Simulation summary

[ωB97M-V/SMD//B3LYP-D4] the aqueous cleavage of the Si-F bond of Si(OH)F2-F by OH⁻, 3 further explicit waters, etchant at 1 mol/L, associative path (remark: this method missed its lab check): electronic energy of the reactant complex relative to the separated reactants = -118.0 kJ/mol, electronic energy of the first transition state relative to the separated reactants (Si-O forms and 2 H transfers) = -67.3 kJ/mol, electronic energy of the intermediate relative to the separated reactants (adduct) = -157.0 kJ/mol, electronic energy of the second transition state relative to the separated reactants (Si-F breaks) = -116.5 kJ/mol, electronic energy of the product complex relative to the separated reactants = -131.9 kJ/mol
[LDA] B-substituted wurtzite Al0.67Sc0.33N (16.7% cation-site substitution), (0001) thin film under -2% biaxial strain, one quasirandom Al24Sc16B8N48 supercell (remark: not checked against measurements): longitudinal sound speed along c at open circuit = 8.64 km/s
[r²SCAN] fluorine incorporated in place of oxygen in an amorphous In-Ga-O network (In-to-Ga ratio of 2 to 1), at the oxygen site with four indium nearest neighbours at 2.16, 2.17, 2.25 and 2.30 Å prior to defect formation (remark: a learned potential made the glass; not checked against measurements; one site in one model; may include the glass's own relaxation; includes a lasting rearrangement of the glass): transition level below conduction band (+1/-1) = -1.56 eV
[HSE06] zincblende SiGe, vacancy–boron complex (VSi–BSi), an ordered alloy, charge -1, spin 1, about Cs symmetry, nucleus: Si with 4 Ge at 2.40 to 2.42 Å, 4.44 Å from the atom with the most spin, mean of 2 alike (remark: the isotropic part lacks core polarization): isotropic ²⁹Si hyperfine coupling a = -13.2 MHz, axial ²⁹Si hyperfine coupling b (A∥ = a + 2b) = -3.02 MHz